Calculated properties

* Ru(0001) (clean surface), reaction Hf(NMe2)4 → C8H23HfN4* + H* (by C-H scission; Hf(NMe2)4 = tetrakis(dimethylamido)hafnium) at a full inhibitor layer of (diethylamino)trimethylsilane (bound by SiMe3(NEt2) → SiC7H18N* + ½ H2; 1.9 per nm²), less one molecule per cell,, 10 Pa gas pressure, 1.57 nm² cell: transition-state theory on r2SCAN+rVV10 (remark: not checked against measurements; an unconfirmed saddle; with estimated vibrations) Arrhenius parameter Ea for the rate constant from the adsorbed state at 250 °C 0.42 eV, log10 of the forward prefactor in s⁻¹ at 250 °C, with the adsorbed state as the initial state 13.1, log10 of the rate constant from the adsorbed state in s⁻¹ at 250 °C 9.0, log10 of the reverse rate constant in s⁻¹ at 250 °C 3.9, log10 of the reaction probability per impingement at T = 250 °C 0.0
* wurtzite-structure (B4) CoO(0001) with 5.7 bridging OH per nm², standing in for the native oxide of cobalt, reaction Ru(tmm)(CO)3 → Ru(tmm)(CO)2* + CO (Ru(tmm)(CO)3 = tricarbonyl(trimethylenemethane)ruthenium) at a full inhibitor layer of aniline (bound by aniline + OH* → C6H6N* + H2O; 3.6 per nm²), 10 Pa gas pressure, 1.40 nm² cell: transition-state theory on optB88-vdW//r2SCAN+rVV10 (remark: not checked against measurements; from a constrained structure, not a true saddle; this method nearly closes the oxide's gap; with estimated vibrations) log10 of the rate constant from the adsorbed state in s⁻¹ at 250 °C -8.5
* Cu(111) (clean surface), reaction Ru(dmpd)2 → Ru(dmpd)* + dmpd* (Ru(dmpd)2 = bis(2,4-dimethylpentadienyl)ruthenium) at a full inhibitor layer of butanethiol (bound by BuSH → C4H9S* + ½ H2; 6.1 per nm²), 1.48 nm² surface unit cell: optB88-vdW//r2SCAN+rVV10 (remark: not checked against measurements; a surface atom is drawn up, over an unknown barrier; from a constrained structure, not a true saddle) transition-state energy relative to the separated reactants 3.41 eV, Ea from the adsorbed state 4.02 eV, change in transition-state energy due to the inhibitor (inhibited − uninhibited, most favorable site on each) 2.65 eV
* amorphous Al2O3 with 7.2 OH/nm², MoO2Cl2 adsorbed on a full inhibitor layer of trimethoxy(phenyl)silane (bound by SiPh(OMe)3 + H* → SiC8H11O2* + CH4O; 1.8 per nm²), less one molecule per cell,, 1.11 nm² surface unit cell: transition-state theory on r2SCAN+rVV10 (remark: not checked against measurements; one patch of a glass that a learned potential made; the slab has a lower form; with estimated vibrations) Arrhenius desorption activation energy of the intact molecule at 400 °C 1.39 eV, log10 of the pre-exponential for desorption of the adsorbed molecule without reaction, in s⁻¹, at 400 °C 17.8, log10 of the molecular desorption rate constant in s⁻¹ at 250 °C 4.4, log10 of the molecular desorption rate constant in s⁻¹ at 400 °C 7.4, log10 of the molecular desorption rate constant in s⁻¹ at 550 °C 9.3
* AlN(0001), with NH2 on three in four of the top Al atoms and NH3 on the rest, carrying the product of Ru(PhEt)(Et-chd) → Ru(PhEt)* + Et-chd, reaction Ru(PhEt)* + H2 → RuH(PhEt·H)*, 1.00 nm² cell: r2SCAN+rVV10 (remark: a structure isn't fully relaxed; the polar slab has an unscreened field; the precursor's own reaction is doubtful) transition-state Bader charge of the reacting Ru atom 0.45 e, transition-state Bader charge of the reacting C atom -0.03 e
* bare cubic TaN(100), distorted versus methylated amorphous SiO2 (a model of SiOCH), with 2.8 Si-CH3 and 1.4 OH per nm², initial uptake of bis(ethylcyclopentadienyl)ruthenium with no inhibitor, precursor supplied at 10 Pa: transition-state theory on rev-vdW-DF2//r2SCAN+rVV10 (no better than guessing on published processes) (remark: this method missed its lab check on sticking probabilities; first steps on ideal surfaces, not a film's selectivity; one patch of a glass that a learned potential made; the limits are for a further step that takes 1 s or no time; the slab may have a lower form; this approach missed its lab check on selectivity; uptake on SiOCH may be too high; uptake on TaN(100) may be too high) lower limit of log10(uptake rate on TaN(100) / uptake rate on SiOCH) at 150 °C 12.9, upper bound on log10(r_TaN(100)/r_SiOCH) at 150 °C 15.9
* W(110) (clean surface), WOCl4 adsorbed on a full inhibitor layer of (dimethylamino)trimethylsilane (bound by SiMe3(NMe2) → SiC5H14N* + ½ H2; 2.0 per nm²), less one molecule per cell,, 1.48 nm² surface unit cell: r2SCAN+rVV10 shortest adsorbate–surface O–W distance (O of the adsorbate, W of the surface) 2.01 angstrom, smallest adsorbate–substrate W–W separation 2.58 angstrom, precursor W height relative to the top of the undisturbed layer (highest heavy atom) -2.6 angstrom, Q_Bader(adsorbate) -2.30 e
* amorphous HfO2 with 6.7 OH/nm², reaction O-H* + GaMe3 → O-GaMe2* + CH4 (GaMe3 = trimethylgallium) at a full inhibitor layer of aniline (bound by aniline + OH* → C6H6N* + H2O; 4.2 per nm²), 10 Pa gas pressure, 1.19 nm² cell: transition-state theory on ωB97M-V//r2SCAN+rVV10 (remark: not checked against measurements; one patch of a glass that a learned potential made; with estimated vibrations) log10(r_net / s⁻¹) per site at 150 °C, competing reactions neglected -12.5, log10(r_net / s⁻¹) per site at 250 °C, competing reactions neglected -10.9, log10(r_net / s⁻¹) per site at 350 °C, competing reactions neglected -9.7